Task: estimate the r2SCAN meta-GGA result for MnOs₂B (R3m, no. 160).
Answer: bulk modulus B 271 GPa

Q: What does r2SCAN meta-GGA give for HgGaTe₂ (R3̄m, no. 166)?
A: The bulk modulus B is 55 GPa.

As measured, CaTe (Fm-3m) has a bulk modulus of 42 GPa (rock-salt).
Task: estimate the r2SCAN meta-GGA result for rock-salt calcium telluride.
Answer: bulk modulus B 40 GPa

Task: estimate the r2SCAN meta-GGA result for AcNiO₂ (P4/mmm, no. 123).
Answer: bulk modulus B 148 GPa

Task: estimate the r2SCAN meta-GGA result for VNi₈Si₂ (Immm, no. 71).
Answer: bulk modulus B 220 GPa

Task: estimate the r2SCAN meta-GGA result for Cr₂Ge₃O₉ (C2/c, no. 15).
Answer: bulk modulus B 231 GPa

Task: estimate the r2SCAN meta-GGA result for CoRh₂ (R3̄m, no. 166).
Answer: bulk modulus B 255 GPa

Q: What does r2SCAN+U give for CrNbF₆ (I4/mmm, no. 139)?
A: The bulk modulus B is 66 GPa.

Task: estimate the r2SCAN+rVV10 result for LISe (R3̄m, no. 166).
Answer: bulk modulus B 48 GPa

Q: What does r2SCAN meta-GGA give for TaFe4Si (Cmc21)?
A: The bulk modulus B is 205 GPa.

Task: estimate the r2SCAN meta-GGA result for Zr3Nb2Ge3 (P63/mcm).
Answer: bulk modulus B 148 GPa

Task: estimate the GGA-PBEsol result for SmCr₂Si₂ (I4/mmm, no. 139).
Answer: bulk modulus B 122 GPa

Task: estimate the r2SCAN meta-GGA result for TiMn₂SiC₂ (P6₃/mmc, no. 194).
Answer: bulk modulus B 197 GPa

Q: What does r2SCAN+U give for InMoO₃ (R32, no. 155)?
A: The bulk modulus B is 187 GPa.

Task: estimate the r2SCAN meta-GGA result for LuCrCoSi₂ (P4/nmm, no. 129).
Answer: bulk modulus B 132 GPa

Task: estimate the r2SCAN meta-GGA result for scandium niobate (I4₁md, no. 109).
Answer: bulk modulus B 203 GPa